Simulation summary

formula  case  functional  remark  result
Mo2N deposited by thermal ALD (MoCl5 pulse, then (CH3)2NNH2 pulse) on Mo/N-terminated β-Mo2N(001)  doses: 10 Pa for 2 s then 100 Pa for 10 s, with 5 s purges  a mean-field microkinetic model on RPBE//rev-vdW-DF2 (worse than guessing on published processes)  this model missed its lab check; the model lacks some of a nitride's states, so a lack of growth may be false; no growth of Mo2N, with solid MoCl2 favoured; that may be false, as this functional puts deposition too far uphill  net Mo deposition per ALD cycle at 100 °C 0.00 atoms/nm²; net N deposition per ALD cycle at 100 °C 0.00 atoms/nm²; net Mo deposition per ALD cycle at 200 °C 0.00 atoms/nm²; net N deposition per ALD cycle at 200 °C 0.00 atoms/nm²; net Mo deposition per ALD cycle at 300 °C 0.00 atoms/nm²; net N deposition per ALD cycle at 300 °C 0.00 atoms/nm²
thermal ALD of Mo on Mo(111) from Mo(CH2CHCH2)Cp(CO)2, then H2O  doses: 10 Pa for 2 s then 100 Pa for 10 s, with 5 s purges  a mean-field microkinetic model on r²SCAN+rVV10//rev-vdW-DF2 (worse than guessing on published processes)  this model missed its lab check; the precursor already loosens a ligand as it lands; the model has no sink for the precursor's carbon, so any that stays limits growth; saturation is unsure, as dense layers rebuild the surface; self-limited growth, with solid MoO2 favoured; the cycles swing, perhaps falsely, and their mean is taken  net Mo deposition per ALD cycle at 200 °C 0.29 atoms/nm²
thermal MoSi2 ALD cycle Mo(CO)6/purge/SiH4/purge on Si-terminated hex-MoSi2(10-11)  doses: 10 Pa for 2 s then 100 Pa for 10 s, with 5 s purges  a mean-field microkinetic model on RPBE//rev-vdW-DF2 (worse than guessing on published processes)  this model missed its lab check; the model has no sink for the precursor's carbon, so any that stays limits growth; no growth of MoSi2; that may be false, as this functional puts deposition too far uphill  net Mo deposition per ALD cycle at 400 °C 0.00 atoms/nm²; net Si deposition per ALD cycle at 400 °C 0.00 atoms/nm²